Calculations on β-diniobium carbide with AM05 yield an electronic density of states near the Fermi level (within about 0.2 eV) of 0.468 states/eV per atom.

With HSE12, we obtain for YSc₂InN (space group P4/mmm) (+1.5% uniaxial strain along [110]) an electronic density of states near the Fermi level (within about 0.2 eV) of 0.379 states/eV per atom, a strain energy per atom of 3.037 meV atom⁻¹ and a uniaxial tensile stress (negative in compression) of 3.329 GPa.

With PBEsol, we obtain for Ta₂CoAl₃ (space group R3̄m) (-0.5% uniaxial strain along [11-20]) an electronic density of states near the Fermi level (within about 0.2 eV) of 0.782 states/eV per atom, a strain energy per atom of 0.315 meV atom⁻¹ and a uniaxial tensile stress (negative in compression) of -1.443 GPa.

With HISS, we obtain for NbPtAl₂ (space group P4/mmm) an electronic density of states near the Fermi level (within about 0.2 eV) of 0.347 states/eV per atom and an avg. Fermi velocity v_F of 5.553 10⁵ m/s.

With HSE06, we obtain for Ti₄W (space group R3̄m) an electronic density of states near the Fermi level (within about 0.2 eV) of 0.706 states/eV per atom.

Calculations on ScPt₂Ag (space group P4/mmm) with PBEsol+SOC (remark: doubtful) yield an electronic density of states near the Fermi level (within about 0.2 eV) of 0.321 states/eV per atom and an avg. Fermi velocity v_F of 3.617 10⁵ m/s.

Calculations on HgHf₂Ti (space group P4/mmm) with PBEsol yield an electronic density of states near the Fermi level (within about 0.2 eV) of 0.947 states/eV per atom and an avg. Fermi velocity v_F of 2.804 10⁵ m/s.

Calculations on MgYAlPb₂ (space group P3m1) with PBEsol yield an electronic density of states near the Fermi level (within about 0.2 eV) of 0.210 states/eV per atom, a G_Hill of 25.02 GPa, a Young's modulus E in the Hill approximation of 64.73 GPa, an elastic tensor component C11 of 86.44 GPa, an elastic tensor component C12 of 37.43 GPa and an elastic tensor component C13 of 34.66 GPa.